compound & system & functional & remark & result \\
\hline
unpassivated, adsorbate-free Ge(001) surface, 2×1 & reaction AsH2C(CH3)3(g) → AsHC(CH3)3* + H* (dissociative adsorption; AsHC(CH3)3 goes to the Ge atom and H to the Sn atom) at neighbouring atoms of two dimers in one row (bare Ge and bare Sn), 2.56 nm² cell & rev-vdW-DF2//r²SCAN+rVV10 & r2SCAN+rVV10 missed its lab check on barriers & transition-state energy relative to the adsorbed state 0.72 eV; E_TS relative to separated reactants -0.27 eV; reverse activation barrier E_a(rev) 0.64 eV \\
α-cristobalite SiO2(101) with 4.9 single silanols per nm² & reaction Ge-O-H* + SiCl4 → Ge-O-SiCl3* + HCl (next cycle's ligand exchange; following O-H* + GeCl4 → O-GeCl3* + HCl and then O-GeCl3* + H2O → O-GeCl2(OH)* + HCl and then O-GeCl2(OH)* + H2O → O-GeCl(OH)2* + HCl and then O-GeCl(OH)2* + H2O → O-Ge(OH)3* + HCl; the grafted Ge is bonded to one O of the surface), 1.63 nm² cell & rev-vdW-DF2//r²SCAN+rVV10 & r2SCAN+rVV10 missed its lab check on barriers; a lower path may exist & transition-state energy above the adsorbed reactants 0.80 eV; TS energy relative to isolated reactants 0.38 eV; back-reaction barrier from the surface-bound products 1.02 eV; effective activation barrier E_eff (maximum height of any state above any preceding state, desorption included) 0.80 eV \\
unpassivated clean InAs(110) surface & reaction Zn(CH3)2(g) → ZnCH3* + CH3* (dissociative adsorption; ZnCH3 goes to the As atom and CH3 to the In atom) at two bonded surface atoms (bare In and bare As), 1.57 nm² cell & rev-vdW-DF2//r²SCAN+rVV10 & r2SCAN+rVV10 missed its lab check on barriers & transition-state energy relative to the adsorbed state 0.37 eV; E_TS relative to separated reactants -0.16 eV; reverse activation barrier E_a(rev) 0.67 eV; energetic span δE, max(E_j − E_i) with state j after state i 0.37 eV \\
(100) silicon with a 2×1 dimer reconstruction and every dimer atom singly F-terminated & etch step CF3(g) → CF3 (on the site's neighbour Si), with none of the surface's bonds parted (the first reaction of CF3• near the Si-Si back bond of (*Si)2(*SiF)SiF), 1.18 nm² cell & HSE06-D3(BJ)//r²SCAN+rVV10 with a ωB97M-V cluster correction & r2SCAN+rVV10 missed its lab check on barriers; another bond may react more easily; semilocal DFT tends to lower or remove radicals' barriers & intrinsic activation barrier (referenced to the adsorbed reactants) 0.48 eV; TS energy relative to isolated reactants 0.29 eV; backward barrier 0.35 eV; overall barrier height (largest energy of any state relative to any preceding state) 0.48 eV \\
clean anatase TiO2(001) & etch step *Ti + *OH + HBr(g) → *Ti-Br + H2O(g) (HBr turning OH into H2O; once the site has reacted with 1 HBr), 1.28 nm² cell & ωB97M-V//r²SCAN+rVV10 & not checked against measurements; a barrierless path may exist; a higher saddle may lie on the way; no saddle was found; the surface is metastable, as it has a lower form & activation barrier relative to the initial state 1.05 eV \\
monolayer MoS2 with one in 16 top-layer S atoms missing & etch step SF4(g) → F (on 3 Mo) + SF3 (near the surface, with no covalent bond to it) (SF4 breaking its S-F bond), 1.40 nm² cell & RPBE//r²SCAN+rVV10 & not checked against measurements; the path was followed in a higher electronic state & intrinsic activation barrier (referenced to the adsorbed reactants) 1.22 eV; TS energy relative to isolated reactants 1.40 eV; backward barrier 1.28 eV; overall barrier height (largest energy of any state relative to any preceding state) 1.40 eV \\
H-terminated Ge(110) (one H per surface Ge atom) & etch step (*Ge)(*GeH)2Ge• + CH3Cl(g) → (*Ge)(*GeH)2GeCl + CH3(g) (the dangling bond taking Cl from CH3Cl), 1.36 nm² cell & rev-vdW-DF2//r²SCAN+rVV10 & r2SCAN+rVV10 missed its lab check on barriers; semilocal DFT tends to lower or remove radicals' barriers & intrinsic activation barrier (referenced to the adsorbed reactants) 0.42 eV; TS energy relative to isolated reactants 0.19 eV; energy barrier for the back reaction from the adsorbed product complex 0.21 eV; ΔE_overall (maximum of later-state minus earlier-state energy, incl. desorption) 0.42 eV \\
β-ZrF4(-111) & ligand transfer F* + SiCl3(CH3) → Cl* + SiFCl2(CH3), which hands Cl to a top Zr atom (originally bonded to 6 F), 1.80 nm² cell & HSE06-D3(BJ)//r²SCAN+rVV10 & r2SCAN+rVV10 missed its lab check on barriers & ΔE‡ relative to the adsorbed state 0.98 eV; transition state energy with respect to the separated reactants 0.34 eV; energy barrier of the back reaction from the adsorbed products 1.23 eV; max_(i<j) (E_j − E_i) along the reaction path, including desorption 0.98 eV \\
H-terminated Si0.5Ge0.5(100)-(2×1) with one H per dimer atom & etch step (*Ge)2(*SiH)Ge• + COF2(g) → (*Ge)2(*SiH)GeF + COF(g) (the dangling bond taking F from COF2), 1.22 nm² cell & HSE06-D3(BJ)//r²SCAN+rVV10 with a ωB97M-V cluster correction & r2SCAN+rVV10 missed its lab check on barriers; one random arrangement of the alloy; semilocal DFT tends to lower or remove radicals' barriers & intrinsic activation barrier (referenced to the adsorbed reactants) 1.63 eV; TS energy relative to isolated reactants 1.43 eV; energy barrier for the back reaction from the adsorbed product complex 1.18 eV; ΔE_overall (maximum of later-state minus earlier-state energy, incl. desorption) 1.63 eV \\
otherwise adsorbate-free InN(10-10) surface & reaction Ga(C2H5)3(g) + NH2* → NH(Ga(C2H5)2)* + C2H6(g) (exchange with a surface group; the two bonds swap partners) at a surface In atom, a neighbouring N bears H, 1.61 nm² cell & RPBE//r²SCAN+rVV10 & not checked against measurements; a higher saddle may lie on the way; other bonds change too; the surface rearranged as it relaxed & activation barrier from an intermediate 2.62 eV; E_TS relative to separated reactants 1.24 eV; reverse reaction barrier measured from an intermediate 2.01 eV; ΔE‡_overall, largest rise from any state to a subsequent one, desorption step included 2.62 eV \\
a-SnO2 & reaction Sn-O + NH3 → Sn-NH2 + H-O of one molecule with one Sn-O bond, at one 2.01 Å bond picked for a low transition state, with the attacked Sn bonded to 6 O, and the leaving O to 3 Sn at angles of 132° and 138° to the bond & r²SCAN+rVV10 & barely checked against measurements; a learned potential made the glass; other bonds change too; probably about 0.2 eV too low, to judge by coupled cluster on molecules; the search is unsure in glasses with a metal; includes the molecule's move from another atom, where it may react more easily; the attacked bond doesn't fully break & ΔE‡ relative to the molecule's lowest minimum beside the bond 0.47 eV \\
amorphous Si3N4 with 4.3 NH2 and 4.3 NH per nm² & etch step (*N)3SiF + HF(g) + HF(g) → (*N)2SiF2 + *NH + HF(g) (HF breaking the Si-N back bond, with a second HF as the proton's relay), at the Si that starts bonded to F at 1.60, N at 1.73, N at 1.76 and N at 1.78 Å, whose 1.78 Å bond breaks, 1.16 nm² cell & rev-vdW-DF2//r²SCAN+rVV10 & r2SCAN+rVV10 missed its lab check on barriers; a higher saddle may lie on the way; a proton is already shared or passed in the adsorbed state; its edge-sharing tetrahedra may be unusually reactive; one patch of a glass that a learned potential made; one site of one small amorphous model; the surface is metastable, as it has a lower form & intrinsic activation barrier (referenced to the adsorbed reactants) 0.81 eV \\
clean MgO(100) surface & ligand transfer O* + BF3 → O-BF2* + F*, which hands F to a top Mg atom (originally bonded to 5 O), 1.41 nm² cell & RPBE//r²SCAN+rVV10 & not checked against measurements; a lower path may exist; the saddle may be that of another motion & ΔE‡ relative to the adsorbed state 1.74 eV; transition state energy with respect to the separated reactants 0.49 eV; barrier height for the reverse reaction 0.08 eV \\
clean GaAs(110) & reaction AsH3(g) → AsH2* + H* (dissociative adsorption; AsH2 goes to the Ga atom and H to the N atom) at two bonded surface atoms (bare Ga and bare N), 1.35 nm² cell & r²SCAN+rVV10 & this method missed its lab check on barriers & transition-state energy relative to the adsorbed state 0.90 eV; E_TS relative to separated reactants 0.22 eV; reverse activation barrier E_a(rev) 2.02 eV \\
otherwise H-covered 4H-SiC(11-20) & reaction SiH2Cl* + H* → SiH2* + HCl(g) (elimination from an adsorbed fragment; the group's Cl leaves with the other site's H) at two bonded surface atoms (Si-SiH2Cl and C-H), 1.07 nm² cell & HSE06-D3(BJ)//r²SCAN+rVV10 & not checked against measurements; the reference surface relaxed to a lower form & activation energy 3.66 eV; back-reaction barrier from the surface-bound products 0.82 eV \\
amorphous Hf2Si2O5N2 & reaction Si-N + HBr → Si-Br + H-N of one molecule with one Si-N bond, at one 1.78 Å bond picked for a low transition state, with the attacked Si bonded to 2 O and 2 N, and the leaving N to 1 Si and 3 Hf at angles of 98°, 112° and 136° to the bond & PBE0-D3(BJ) on r²SCAN+rVV10 geometries & barely checked against measurements; a learned potential made the glass; other bonds change too; probably about 0.2 eV too low, to judge by coupled cluster on molecules; the search is unsure in glasses with a metal; the highest of 2 saddles; includes the molecule's move from another atom, where it may react more easily; a higher saddle may lie on the way & ΔE‡ relative to the molecule's lowest minimum beside the bond 1.51 eV \\
surface-chlorinated α-Al2O3(0001) with terminal Cl and bridging OH coverages of 5.1 and 5.1 nm⁻², respectively & etch step *AlCl + HCl(g) → *AlCl-Cl + H (on 1 O) (HCl splitting its H-Cl bond), 1.37 nm² cell & RPBE//r²SCAN+rVV10 & not checked against measurements; a lower path may exist & intrinsic activation barrier (referenced to the adsorbed reactants) 0.87 eV; TS energy relative to isolated reactants 1.26 eV; backward barrier 0.55 eV; overall barrier height (largest energy of any state relative to any preceding state) 1.26 eV \\
fluorinated m-ZrO2(-111), F areal density 18.0 × 10¹⁴ cm⁻² & ligand transfer F* + SOCl2 → Cl* + SOFCl, which hands Cl to a top Zr atom (originally bonded to 5 F and 3 O), 1.33 nm² cell & HSE06-D3(BJ)//r²SCAN+rVV10 & r2SCAN+rVV10 missed its lab check on barriers; a lower path may exist; the barrier may be largely the molecule's release from another site; the products lie above the transition state; the saddle covers only part of the step; the saddle may be that of another motion; the starting site has a lower form; the surface is metastable, as it has a lower form & ΔE‡ relative to the adsorbed state 0.93 eV; transition state energy with respect to the separated reactants 0.05 eV \\
amorphous Ta2O5 with a surface OH density of 4.7 nm⁻² & reaction O-TaCl4* + H2O → O-TaCl3(OH)* + HCl (co-reactant's ligand exchange; following O-H* + TaCl5 → O-TaCl4* + HCl; the grafted Ta is bonded to one O of the surface; one surface proton has also moved), 1.27 nm² cell & HSE06-D3(BJ)//r²SCAN+rVV10 & r2SCAN+rVV10 missed its lab check on barriers; one patch of a glass that a learned potential made; the barrier may be largely the molecule's release from another site; the reference surface relaxed to a lower form & transition-state energy above the adsorbed reactants 0.96 eV; TS energy relative to isolated reactants 0.07 eV; back-reaction barrier from the surface-bound products 0.18 eV; effective activation barrier E_eff (maximum height of any state above any preceding state, desorption included) 1.22 eV \\
amorphous MgAl2O4 & reaction Al-O + HF → Al-F + H-O of one molecule with one Al-O bond, at the bond with the lowest transition state found & r²SCAN on r²SCAN+rVV10 geometries & barely checked against measurements; a learned potential made the glass; probably about 0.2 eV too low, to judge by coupled cluster on molecules; the search is unsure in glasses with a metal; the molecule may have easier ways to react; the attacked bond doesn't fully break; a higher saddle may lie on the way; includes the molecule's move from another atom, where it may react more easily & ΔE‡ relative to the molecule's lowest minimum beside the bond 0.11 eV \\
adsorbate-free Rh(111) & reaction OMe* → H2C=O* + H* (ligand's decomposition on a metal; following MeOH → OMe* + H), 0.99 nm² cell & r²SCAN+rVV10 & r2SCAN+rVV10's magnetism here may be an artefact & activation energy 0.58 eV; reverse activation barrier E_a(rev) 0.72 eV \\
Si32P4O74 supercell representing PSG with Si/P = 8 & reaction P=O + H2 → P(H)-OH of one molecule with one P=O bond, at the bond with the lowest transition state found & PBE0-D3(BJ) on r²SCAN+rVV10 geometries & barely checked against measurements; the glass is a bond-switching model; probably about 0.2 eV too low, to judge by coupled cluster on molecules & ΔE‡ relative to the molecule's lowest minimum beside the bond 1.59 eV \\
otherwise adsorbate-free GaN(10-10) surface & reaction GaCl2* → GaCl* + Cl* (decomposition of an adsorbed fragment; the group's Cl moves to a surface N atom that is two bonds from its site, and its Ga atom bonds to a surface Ga atom that is three or more bonds from its site) at two bonded surface atoms (Ga-H and N-GaCl2), 1.32 nm² cell & rev-vdW-DF2//r²SCAN+rVV10 & r2SCAN+rVV10 missed its lab check on barriers; a higher saddle may lie on the way; a spin crossing wasn't calculated; the surface rearranged as it relaxed & activation energy 2.42 eV; reverse activation barrier E_a(rev) 0.30 eV \\
fluorinated monoclinic HfO2(-111), with 18.3 F per nm² & ligand transfer F* + SiBr4 → Br* + SiFBr3, which hands Br to a top Hf atom (originally bonded to 5 F and 3 O), 1.31 nm² cell & r²SCAN+rVV10 & this method missed its lab check on barriers; a higher saddle may lie on the way; a lower path may exist; the starting site has a lower form; the surface is metastable, as it has a lower form & ΔE‡ relative to the adsorbed state 1.13 eV; transition state energy with respect to the separated reactants 0.62 eV; energy barrier of the back reaction from the adsorbed products 0.50 eV \\
F-covered Nb(110) (0.8 F atoms per nm² on the terrace) & etch step *NbF4 + *F → NbF5(g) (the Nb is an adatom, and takes F from the terrace), 1.23 nm² cell & rev-vdW-DF2//r²SCAN+rVV10 & not checked against measurements; a higher saddle may lie on the way & activation energy 0.73 eV \\
GaAs(110), with one OH on each top Ga and one H on each top As & reaction O-H* + Hf(NMe2)4 → O-Hf(NMe2)3* + HNMe2 (first ligand exchange), 1.35 nm² cell & rev-vdW-DF2//r²SCAN+rVV10 & r2SCAN+rVV10 missed its lab check on barriers; a barrierless path may exist; a lower path may exist; a more strongly bound state lies off this path & transition-state energy relative to the adsorbed state 0.01 eV \\
clean NiO(100) surface & etch step CH3F(g) → CH3 (on 1 Ni) + F (on 1 Ni) (CH3F breaking its C-F bond), 1.38 nm² cell & HSE06-D3(BJ)//r²SCAN+rVV10 & not checked against measurements; no Hubbard U & ΔE‡ relative to the adsorbed state 2.91 eV; transition state energy with respect to the separated reactants 2.56 eV; barrier height for the reverse reaction 0.52 eV; highest overall barrier between any state and a later state on the energy profile 2.91 eV \\
hydrogenated amorphous silicon (a-Si:H) containing 10% hydrogen (H12Si108 supercell) & reaction Si-Si + HCl → Si-Cl + H-Si of one molecule with one Si-Si bond, at one 2.33 Å bond picked for a low transition state, with the attacked Si bonded to 4 Si, and the leaving Si to 4 Si at angles of 89°, 111° and 134° to the bond & PBE0-D3(BJ) on r²SCAN+rVV10 geometries & barely checked against measurements; a learned potential made the glass; other bonds change too; probably about 0.2 eV too low, to judge by coupled cluster on molecules & ΔE‡ relative to the molecule's lowest minimum beside the bond 0.71 eV \\
amorphous silicon nitride with excess silicon and 13 at.% incorporated H (SiN:H, simulated as Si52N56H16) & reaction Si-N + HCl → Si-Cl + H-N of one molecule with one Si-N bond, at the bond with the lowest transition state found & PBE0-D3(BJ) on r²SCAN+rVV10 geometries & barely checked against measurements; the glass is a bond-switching model; probably about 0.2 eV too low, to judge by coupled cluster on molecules; the attacked bond doesn't fully break & ΔE‡ relative to the molecule's lowest minimum beside the bond 0.18 eV \\
pristine (110) facet of GaP & reaction H2Se(g) → SeH* + H* (dissociative adsorption; SeH goes to the Ga atom and H to the P atom) at two bonded surface atoms (bare Ga and bare P), 1.25 nm² cell & r²SCAN+rVV10 & this method missed its lab check on barriers & transition-state energy above the adsorbed reactants 0.69 eV; TS energy relative to isolated reactants -0.30 eV; reverse activation barrier E_a,r 1.11 eV \\
Br-covered Ni(111) (4.8 Br atoms per nm² on the terrace) & etch step *NiBr + *Br → NiBr2(g) (the Ni is an adatom, and takes Br from the terrace), 0.83 nm² cell & RPBE//r²SCAN+rVV10 & not checked against measurements; another form of the site takes a further ligand with no barrier & activation energy 0.00 eV; energy barrier of the back reaction from the adsorbed products 0.60 eV \\
a-La2Hf2O7 & reaction Hf-O + H2 → Hf-H + H-O of one molecule with one Hf-O bond, at the bond with the lowest transition state found & r²SCAN+rVV10 & barely checked against measurements; a learned potential made the glass; probably about 0.2 eV too low, to judge by coupled cluster on molecules; the search is unsure in glasses with a metal; the molecule may have easier ways to react & ΔE‡ relative to the molecule's lowest minimum beside the bond 0.11 eV \\